Q: What does DFT (PBEsol) give for Mo2Rh [Fm-3m, #225] (P = 3 GPa)?
A: The density of states within about 0.2 eV of the Fermi level is 1.029 states/eV per atom and the mean Fermi velocity is 3.988 10⁵ m/s.

Task: estimate the rSCAN result for WNi [P4/mmm, #123] (+1.6% (001) biaxial strain, out-of-plane dimension fixed).
Answer: density of states within about 0.2 eV of the Fermi level 0.852 states/eV per atom, mean Fermi velocity 4.275 10⁵ m/s, energy relative to the unstrained cell 12.67 meV/atom and mean in-plane stress, positive in tension 9.698 GPa

Task: estimate the DFT (PBE) result for ordered Sn0.5Si1.5GeC [Cm, #8].
Answer: density of states within about 0.2 eV of the Fermi level 0.087 states/eV per atom

Task: estimate the DFT-LDA result for Co3Cu3Ni2 [Pmm2].
Answer: density of states within about 0.2 eV of the Fermi level 1.198 states/eV per atom, spin polarisation near the Fermi level -67.22 % and largest spin moment on one atom 1.530 μB

Task: estimate the DFT (PBEsol) result for Ni2ZnSi [Fm-3m, #225] (in the Ni2ZnGe lattice).
Answer: density of states within about 0.2 eV of the Fermi level 0.463 states/eV per atom, mean Fermi velocity 6.612 10⁵ m/s, shear modulus (Hill average) 38.39 GPa, Young's modulus (Hill average) 106.2 GPa, elastic constant C11 174.7 GPa and elastic constant C12 140.5 GPa

Task: estimate the DFT (PBEsol) result for Co3Pd3Sb2 [P4mm, #99] (in the Co3Ni3Sb2 lattice).
Answer: density of states within about 0.2 eV of the Fermi level 0.568 states/eV per atom, spin polarisation near the Fermi level -18.13 % and largest spin moment on one atom 0.730 μB

Task: estimate the vdW-DF result for VMoZn6 [P4/mmm].
Answer: density of states within about 0.2 eV of the Fermi level 0.356 states/eV per atom

Task: estimate the rev-vdW-DF2 result for In2Al2N3Sb [P3m1, #156] (under biaxial strain of -2% in the (0001) plane).
Answer: density of states within about 0.2 eV of the Fermi level 0.138 states/eV per atom, energy relative to the unstrained cell 11.65 meV/atom and mean in-plane stress, positive in tension -5.698 GPa

Q: What does r²SCAN+rVV10 give for BiVAs2Cl2 [Pm] (on the lattice of LuVAs2Cl2)?
A: The density of states within about 0.2 eV of the Fermi level is 0.292 states/eV per atom, the spin polarisation near the Fermi level is -10.18 % and the largest spin moment on one atom is 2.043 μB.

Task: estimate the DFT-LDA result for ordered NiGe0.25Si0.75 [Pm, #6].
Answer: density of states within about 0.2 eV of the Fermi level 0.298 states/eV per atom

Task: estimate the DFT (PBEsol) result for LuPtSn2 [P4/mmm, #123].
Answer: density of states within about 0.2 eV of the Fermi level 0.464 states/eV per atom and mean Fermi velocity 6.966 10⁵ m/s

Task: estimate the vdW-DF-C09 result for HfMoNbN3 [Imm2, #44] (remark: doubtful: the average over energy may be far from the value at the Fermi level itself, and can even change the other way).
Answer: density of states within about 0.2 eV of the Fermi level 0.327 states/eV per atom

Task: estimate the rev-vdW-DF2 result for PtReSe2Te2 [Pm].
Answer: density of states within about 0.2 eV of the Fermi level 0.538 states/eV per atom

Task: estimate the DFT (PBEsol) result for SrCaMn2O5 [Pmmm, #47].
Answer: density of states within about 0.2 eV of the Fermi level 0.122 states/eV per atom and spin polarisation near the Fermi level 39.25 %

Q: What does DFT (PBEsol) give for Ni3Ag3Sn2 [P4mm] (at 10 GPa)?
A: The density of states within about 0.2 eV of the Fermi level is 0.429 states/eV per atom.

Q: What does r2SCAN meta-GGA give for WMo2 [Fmmm, #69] (under biaxial strain of +2% in the (100) plane)?
A: The density of states within about 0.2 eV of the Fermi level is 0.506 states/eV per atom, the mean Fermi velocity is 7.677 10⁵ m/s, the energy relative to the unstrained cell is 22.36 meV/atom and the mean in-plane stress, positive in tension is 11.00 GPa.

Task: estimate the DFT (PBEsol) result for BaPbRu2O6 [I-42m, #121].
Answer: density of states within about 0.2 eV of the Fermi level 0.501 states/eV per atom, spin polarisation near the Fermi level -8.23 % and largest spin moment on one atom 0.869 μB

Q: What does PBE+D3(BJ) give for zirconium ditelluride [P-3m1, #164] (under biaxial strain of -0.5% in the (0001) plane)?
A: The density of states within about 0.2 eV of the Fermi level is 0.343 states/eV per atom, the mean Fermi velocity is 5.508 10⁵ m/s, the energy relative to the unstrained cell is 0.530 meV/atom and the mean in-plane stress, positive in tension is -0.439 GPa.

Task: estimate the revPBE result for TaNb2C3 [R32, #155].
Answer: density of states within about 0.2 eV of the Fermi level 0.840 states/eV per atom

Task: estimate the DFT (PBE) result for VNbO4 [I-4m2] (-1.5% uniaxial strain along [001]).
Answer: density of states within about 0.2 eV of the Fermi level 0.562 states/eV per atom, spin polarisation near the Fermi level 89.93 %, largest spin moment on one atom 1.700 μB, energy relative to the unstrained cell 1.240 meV/atom and uniaxial stress, positive in tension -1.421 GPa

Q: What does optB88-vdW give for Pd2Au [Cmcm, #63] (P = 4 GPa)?
A: The density of states within about 0.2 eV of the Fermi level is 1.220 states/eV per atom.

Q: What does DFT-LDA give for Ru7Pt3 [Amm2, #38] (+2.4% strain along the [001] axis, no transverse cell relaxation)?
A: The density of states within about 0.2 eV of the Fermi level is 1.051 states/eV per atom.

Q: What does AM05 give for LaCu2Ge2 [I4/mmm, #139] (P = 8 GPa)?
A: The density of states within about 0.2 eV of the Fermi level is 0.260 states/eV per atom.

Task: estimate the LAK result for Au2InSn2Sb [P-4m2, #115] (remark: doubtful).
Answer: density of states within about 0.2 eV of the Fermi level 0.403 states/eV per atom